[DFT-PBEsol] VWCN (P3m1, #156), uniaxial [112̄0] strain of +0.8% (remark: doubtful): room-temperature resistivity = 23 micro-ohm cm
[DFT-HSE06] Hf2TaVC4 (Cmmm): theoretical E_gap = 0.0 eV
[SOGGA11-X] TiSnS4 (P-3m1), +1.5% biaxial strain in the (0001) plane: theoretical minimum direct band gap = 3.065 eV
[optB86b-vdW] IrNi2ZnB (P4/mmm): theoretical E_gap = 0.0 eV
[DFT-HSE06] Ag₂LiAsSe₄ (I4̄, #82): average volume per atom = 25 Å^3/atom
[DFT-r2SCAN] zinc aluminum hafnium nitride (ZnAl₂HfN₄) (I4̄2m, #121): formation energy per atom = -1.3 eV/atom
[r²SCAN+D4] Sr₂Ag₂AsPO₈ (Amm2, #38): mean clamped-ion dielectric constant = 3.307, isotropically averaged refractive index n(λ → ∞) = 1.818
[DFT-PBEsol] calcium gold silicide (CaAuSi) (P4/nmm, #129): theoretical E_gap = 0.0 eV
[DFT-PBEsol] V-Ru-Pt-Au compound VRuPtAu (Pmmm, #47), -1.5% equibiaxial strain in (100): density of states within about 0.2 eV of the Fermi energy = 0.995 states/eV per atom, Fermi-surface average of vF = 2.740 10⁵ m/s, spin polarization near EF = 48.92 %, maximum local spin moment = 0.866 μB, strain energy Es = 7.532 meV per atom, average in-plane normal stress (+ tensile, − compressive) = -5.747 GPa
[DFT-PBEsol] Ta-Nb-Pt compound TaNb₇Pt₄ (I4mm, #107): incompressibility = 218 GPa
[WC] Ge₃C (P6̄m2, #187) (remark: doubtful): density of states within about 0.2 eV of the Fermi energy = 0.179 states/eV per atom
[DFT-HSE06] MgCd2ZnTe4 (Cm): theoretical E_gap = 1.9 eV
[DFT-PBEsol] La₄N₂Te₃ (C2/c, #15) (remark: doubtful): me* = 0.83 m_e
[rVV10] Pd₃TeS₃Se₂ (P3m1, #156): incompressibility = 64 GPa
[LDA (VWN)] L12 MnNi₃, uniaxial [110] strain of +1%: density of states within about 0.2 eV of the Fermi energy = 1.286 states/eV per atom, Fermi-surface average of vF = 2.172 10⁵ m/s, spin polarization near EF = 14.93 %, maximum local spin moment = 2.975 μB; vs experiment: unstrained MnNi3 (Pm-3m): ordered moment 3.2 μB (for Mn, ordered alloy)
[DFT-r2SCAN] dysprosium iridium silicide (DyIrSi₃) (I4mm, #107), uniaxial [100] strain of -1% (remark: doubtful: the cells may be in different spin or electronic states, so their differences needn't come from the stated change): magnetization M = 0.9 μB per atom
[DFT-r2SCAN] magnesium cadmium zinc oxide (Mg₂CdZn₂O₅) (R3m, #160): formation energy per atom = -2.0 eV/atom
[DFT-HSE06] Pt-Pd-Au compound PtPd₆Au (Fm3̄m, #225) (remark: without LO-TO splitting): highest phonon wavenumber at q = 0 (without LO–TO splitting) = 222 cm⁻¹
[DFT-r2SCAN] magnesium mercury oxide (Mg₄HgO₅) (I4/m, #87): me* = 0.32 m_e
[r²SCAN+rVV10] Cd₃Mn₂SeTe₄ (I4̄m2, #119), keeping the Cd₃Zn₂SeTe₄ lattice: maximum local spin moment = 4.481 μB
[TASK] ScInAl2N4 (C2/m), at 4 GPa: theoretical minimum direct band gap = 2.941 eV
[HSE12s] Zn₅S₃SeTe (R3m, #160), +1.5% equibiaxial strain in (101̄0): theoretical minimum direct band gap = 1.010 eV, strain energy Es = 3.749 meV per atom, average in-plane normal stress (+ tensile, − compressive) = 1.770 GPa
[DFT-PBEsol] Ti₂Ge₃C₅ (P3m1, #156): second-order elastic constant C13 = 112.4 GPa, second-order elastic constant C33 = 283.3 GPa, second-order elastic constant C44 = 72.45 GPa, VRH Poisson's ratio = 0.284, longitudinal sound velocity vl (polycrystalline) = 7.639 km s⁻¹, transverse wave speed cT in a polycrystalline solid = 4.194 km s⁻¹
[SevenNet-l3i5 (machine-learned potential)] BaSrAg₄Ge₂Si₂ (Amm2, #38), +1.5% equibiaxial strain in (001) (remark: without LO-TO splitting): highest phonon wavenumber at q = 0 (without LO–TO splitting) = 320 cm⁻¹